Calculated properties

compound  symmetry  case  theory  remark  effective mass of electrons [m0]  lab value
WSSe  P-3m1, #164  +2% (0001) biaxial strain, out-of-plane dimension fixed  PBE+D3(BJ)  doubtful: the gap is so narrow that the bands may be inverted  0.49  -
TiMoN2O2  C2/m  -0.5% biaxial strain in the (010) plane  PBE  -  0.99  -
HfSi2N4  P21/m, #11  -  PBEsol  doubtful  0.95  -
MgHfO3  Cmce  -  LDA  -  0.54  -
CsPbFBr2  P4/mmm, #123  uniaxially strained by -1.5% along [110]  rev-vdW-DF2  -  0.26  -
wurtzite GaP  -  -  AM05  -  0.18  GaP (zincblende, F-43m): electron mass 0.35 m_e (X minimum)
MgCdZn2O4  P3m1, #156  -  r2SCAN  -  0.21  -
Nb2O5  Pmmn, #59  ε_biax = +0.75% in the (010) plane  PBE  -  0.68  unstrained Nb2O5 (phase not stated): electron mass 3 m_e (density-of-states)
BaSnZr2O6  Pmm2, #25  -  LDA  -  0.76  -
Al2BN3  P3m1  at 4 GPa  PBE  doubtful  0.68  -
Y2SiGeO7  Cm  -2% uniaxial strain along [010]  GLLB-SC  -  0.54  -
ordered AgCl0.5I0.5  R-3m, #166  -  GFN1-xTB (tight binding)  -  0.51  -
Y2InGaO6  R3  at 16 GPa  PBEsol  -  0.37  -
MgS  P63mc  -1.5% biaxial strain in the (11-20) plane  LDA  -  0.24  -
GaZrTaO6  P42nm  at 7.5 GPa  mBJ  -  1.31  -
ordered HfS1.2Se0.8  Cm, #8  -  PBE+D3(BJ)  doubtful  0.52  -
LiSbO2  P3m1, #156  at 4 GPa  r2SCAN+rVV10  -  0.95  -
YIn2AlO6  R3  -  r2SCAN  -  0.33  -
PbSiC2  R3m, #160  -  PBE  -  0.27  -
Mg3Zn5S8  Pm  -  PBEsol  -  0.20  -
In3TeSeS  Cm  at 1.5 GPa  r2SCAN+D3(BJ)  -  0.15  -
Na3LiZn2S4  Imm2, #44  uniaxially strained by +1.6% along [100]  PBE  -  0.23  -
YLaSi2O7  C2, #5  -  PBEsol  -  0.55  -
La3NbO7  Cmcm, #63  +2.4% strain along the [100] axis, no transverse cell relaxation  LDA  doubtful  1.49  -
SnSSe  -  2D sheet, under an in-plane biaxial strain of +3%  PBEsol+SOC  -  0.37  -
MgZnIn4O8  F-43m, #216  -  PBE+U  -  0.21  -
Hf3SnO8  P-4m2, #115  -  r2SCAN  -  0.47  -
GeSc4Te7  P-3m1, #164  ε_biax = -1.6% in the (0001) plane  PBE  doubtful: the gap is so narrow that the bands may be inverted  0.55  -
ordered Sc0.5Al0.5N  P4/mmm, #123  ε_biax = -1.6% in the (110) plane  PBEsol  -  0.19  -
Ag2In2GeS6  Cc, #9  +3.38% shear, axes [010] and [001]  PBEsol  -  0.18  -
FeAsS  P21/c  -  WC  doubtful  2.92  -
Ba2ScNbO6  Pmm2, #25  ε_biax = +1.2% in the (010) plane  PBE  doubtful  1.01  -